- Sr2Au3Hg in P-6m2: r2SCAN meta-GGA magnetic moment 0.00 μB/atom